PmPrO2S [P3m1, #156] / r²SCAN shifted to the HSE06 gap / refractive index n (λ → ∞): 2.18 / high-frequency dielectric constant ε∞: 4.76 / optical constant n at 589 nm: 2.24 / long-wavelength Δn: 0.002 / Δn(589 nm): 0.001 / V-number: 27
NiK2Br5 [P4/mmm, #123] / r²SCAN+U+rVV10 / largest spin magnetic moment in an atom-centered sphere: 1.40 μB
BiSn2Pt9 [P4/mmm, #123] / r2SCAN meta-GGA / absorptive part of the interband relative permittivity at 3 eV: 21 / absorptive part of the interband relative permittivity at 5 eV: 8.6
Ga5NbTi6 [Immm, #71] / r2SCAN meta-GGA / m(Nb): -0.09 μB
NiSb2Se4 [C2/m, #12] / r²SCAN+rVV10 / absolute value of the spin moment μS at the Ni site (SOC included): 1.30 μB
HgCaO2 [R-3m, #166] / HSE06 hybrid DFT / theoretical VBM–CBM gap: 3.84 eV
BaAu4In2 [I4/mmm] / r2SCAN meta-GGA / modulus of elasticity in shear: 18.6 GPa / tensile modulus: 51.5 GPa / Poisson's ratio σ: 0.38 / crystal density: 12.2 g cm⁻³ / bulk modulus: 73.6 GPa / universal anisotropy factor AU: 1.6
BiAu2Na4Sb [Amm2, #38] / r²SCAN shifted to the HSE06 gap+SOC / refractive index n (λ → ∞): 4.22 / high-frequency dielectric constant ε∞: 17.8 / optical constant n at 589 nm: 3.23 / long-wavelength Δn: 2.247 / Δn(589 nm): 1.497 / optical absorption edge at 1 μm⁻¹ (direct transitions only): 0.56 eV
Y5Al2Te [I4/mcm] / r2SCAN meta-GGA / stiffness matrix element C11: 106 GPa / stiffness matrix element C12: 28.0 GPa / stiffness matrix element C13: 49.2 GPa / stiffness matrix element C33: 53.3 GPa / stiffness matrix element C44: 40.8 GPa / stiffness matrix element C66: 34.6 GPa
C10H16Cl2N4 [C2/c, #15] / r²SCAN+rVV10 shifted to the HSE06 gap / optical absorption edge at 1 μm⁻¹ (direct transitions only): 5.70 eV / theoretical absorption onset relative to the band gap: 0.07 eV / optical absorption edge at 10 μm⁻¹ (direct transitions only): 5.79 eV / 589 nm absorption coefficient due to k-conserving transitions: 0.00 per μm / limiting efficiency of a 0.5-micrometre-thick solar cell based on the direct absorption spectrum: 0.0 %
ZnPt2Mn [I4/mmm, #139] / r2SCAN meta-GGA / net magnetic moment μ: 0.00 μ_B/atom
KUTaS6 [P312] / HSE06 hybrid DFT / theoretical VBM–CBM gap: 1.73 eV
Ca8In2Sn [C2/m] / r2SCAN meta-GGA / Fermi-level density of states: 0.39 per eV per atom
Mn3O2F4 [P21/c] / r²SCAN+U / Mn 3d orbital occupancy per atom: 4.9 / centre of gravity of the occupied Mn 3d states with respect to the Fermi energy: -4.00 eV / O 2p orbital occupancy per atom: 5.1 / centre of gravity of the occupied O 2p states with respect to the Fermi energy: -3.86 eV / F 2p orbital occupancy per atom: 5.7 / centre of gravity of the occupied F 2p states with respect to the Fermi energy: -5.80 eV
Sn2CuSeS3 [R-3m, #166] / r2SCAN meta-GGA / absorptive part of the interband relative permittivity at 3 eV: 6.2 / absorptive part of the interband relative permittivity at 5 eV: 12
Sc4Sr [I4/mmm, #139] / r2SCAN meta-GGA / mean Bader atomic volume of scandium: 28.7 Å^3 / mean Bader atomic volume of strontium: 26.4 Å^3